Simulation summary

| formula | space group | theory | enthalpy of formation [eV atom⁻¹] | experiment |
|---|---|---|---|---|
| Zn3Mn2O5 | No. 36 | r²SCAN | -1.73 | - |
| Th4SnO6 | No. 139 | r²SCAN | -3.54 | - |
| Sc3P | No. 63 | r²SCAN | -0.89 | - |
| SrGaGeN3 | P21 | r²SCAN | -0.68 | - |
| Cd3Zn13O2S14 | P-4m2 | r²SCAN | -0.99 | - |
| perovskite SrTaO2N | No. 140 | r²SCAN | -2.63 | - |
| CsCl-type MgPd | Pm-3m | r²SCAN | -0.72 | - |
| Hf3SiC2 | No. 194 | r²SCAN | -0.95 | - |
| Ta2Cr3Ge | No. 194 | r²SCAN | -0.16 | - |
| Re2Si | No. 189 | r²SCAN | 0.09 | - |
| Ta4NiP | P4/mcc | r²SCAN | -0.50 | - |
| Mn3Fe2B2 | No. 141 | r²SCAN | -0.18 | - |
| Ti9C4 | P31m | r²SCAN | -0.64 | - |
| TeO3 | Im-3 | r2SCAN+rVV10 | -0.97 | TeO3 (R-3c): formation enthalpy -348 kJ/mol (298 K) |
| Ti2Ta5V2Ge3C6 | P-6m2 | r²SCAN | -0.67 | - |
| Be3ZnGe4As8 | No. 81 | r²SCAN | -0.23 | - |